Simulation summary

| Compound | Symmetry | Case | Method | Remark | Result |
|---|---|---|---|---|---|
| WGeSi | Cmcm, orthorhombic | (001)-oriented surface, 6.9 Å film | PBE | - | density of states within about 0.2 eV of the Fermi level 0.607 states/eV per atom |
| CoNi2O3 | P-3m1 | (10-10) surface, 5.0 Å film | PBEsol | - | density of states within about 0.2 eV of the Fermi level 1.051 states/eV per atom; spin polarisation near the Fermi level -21.67 %; largest spin moment on one atom 1.146 μB |
| copper(II) oxide | P4₂/mmc, tetragonal | (101)-oriented surface, 5.1 Å film | PBE | - | density of states within about 0.2 eV of the Fermi level 0.676 states/eV per atom |
| LaPt2Si2 | P4/nmm | (110) surface, 8.5 Å film | r2SCAN+SOC | - | density of states within about 0.2 eV of the Fermi level 0.304 states/eV per atom |
| CoNi₂Al₃ | P3̄m1, trigonal | (101̄0)-oriented surface, 10.5 Å film | LDA | - | density of states within about 0.2 eV of the Fermi level 0.652 states/eV per atom |
| Mg₂Zn | - | film, in (001) orientation,, about 10 Å thick ({0001} on the underlying hexagonal axes) | PBE | - | density of states within about 0.2 eV of the Fermi level 0.346 states/eV per atom |
| ordered MnSi₀.₅Ge₀.₅ | P2₁, monoclinic | (100)-oriented surface, 13.8 Å film | PBE | - | density of states within about 0.2 eV of the Fermi level 0.653 states/eV per atom; spin polarisation near the Fermi level -22.33 %; largest spin moment on one atom 2.774 μB |
| manganese metal | Fm3̄m, cubic | (111)-oriented surface, 10.1 Å film | PBEsol | doubtful | density of states within about 0.2 eV of the Fermi level 1.274 states/eV per atom |
| ordered Ta₀.₅Nb₀.₅N | P6̄m2, hexagonal | - | PBEsol | - | density of states within about 0.2 eV of the Fermi level 0.198 states/eV per atom; mean Fermi velocity 4.334 10⁵ m/s |
| TiTa₂Nb₂N₅ | C2/m, monoclinic | (100)-oriented surface, 13.9 Å film | PBEsol | - | density of states within about 0.2 eV of the Fermi level 0.390 states/eV per atom |
| Be2MnCo | Fm-3m | (110) surface, 3.7 Å film | optB88-vdW | - | density of states within about 0.2 eV of the Fermi level 0.617 states/eV per atom; spin polarisation near the Fermi level -36.85 %; largest spin moment on one atom 3.165 μB |
| TaGeSi | Fdd2, orthorhombic | (010)-oriented surface, 6.5 Å film | PBE | - | density of states within about 0.2 eV of the Fermi level 0.692 states/eV per atom |
| BaSr4 | R-3m | - | PBEsol | - | density of states within about 0.2 eV of the Fermi level 1.304 states/eV per atom |
| CaPd₂As₂ | I4/mmm, tetragonal | (100)-oriented surface, 4.3 Å film | PBEsol | doubtful | density of states within about 0.2 eV of the Fermi level 0.435 states/eV per atom |
| YCI | C2/m, monoclinic | nanosheet, 1 layer | LDA | - | density of states within about 0.2 eV of the Fermi level 0.268 states/eV per atom |
| CoAl₂ | P3̄m1, trigonal | - | PBEsol | - | density of states within about 0.2 eV of the Fermi level 0.611 states/eV per atom; mean Fermi velocity 4.585 10⁵ m/s; spin polarisation near the Fermi level -3.29 %; largest spin moment on one atom 0.450 μB |